Simulation summary

beta-BiI, Te dopant on an I site (TeI) (site 2 of 2), sublattice concentration 1/12 by r²SCAN+rVV10 (remark: doubtful) -> net spin moment of the cell 0.500 μB, largest spin moment on one atom 0.172 μB
MgSiN2 (P3m1), C dopant on a N site (CN) (3-fold site), sublattice concentration 1/18 by PBE+D3 (remark: doubtful: the moment doesn't fit the electron count, so bands are partly filled on this k-mesh) -> net spin moment of the cell 0.771 μB, largest spin moment on one atom 0.123 μB
yttrium indium aluminum nitride (YInAlN3) (P3m1), Ti dopant on an Al site (TiAl), sublattice concentration 1/9 by r2SCAN (remark: doubtful) -> net spin moment of the cell 1 μB, largest spin moment on one atom 0.563 μB
aluminum antimonide (AlSb) (I-4m2), neutral Sb-site vacancy (VSb), +1.6% biaxial strain in the (001) plane, 54-atom supercell by WC (remark: doubtful) -> net spin moment of the cell 0.500 μB, largest spin moment on one atom 0.077 μB
Al5AsSb4 (R3m), Sn substituting for Sb (site 4 of 4), 1 in 16 by PBE+D3 (remark: doubtful: the moment doesn't fit the electron count, so bands are partly filled on this k-mesh) -> net spin moment of the cell 0.554 μB, largest spin moment on one atom 0.170 μB
cadmium sulfide (CdS) (R3m), N dopant on a S site (NS) (site 3 of 7), with 14.3% nitrogen by PBE -> net spin moment of the cell 0.991 μB, largest spin moment on one atom 0.654 μB
yttrium scandium tantalum oxide (YScTa2O8) (P2), W dopant on a Ta site (WTa) (site 1 of 2), sublattice concentration 1/4 by PBEsol -> net spin moment of the cell 1 μB, largest spin moment on one atom 0.657 μB
SiGe11 (P3m1), In dopant on a Si site (InSi), sublattice concentration 1/4 by PBE (remark: doubtful: the moment doesn't fit the electron count, so bands are partly filled on this k-mesh) -> net spin moment of the cell 0.552 μB, largest spin moment on one atom 0.025 μB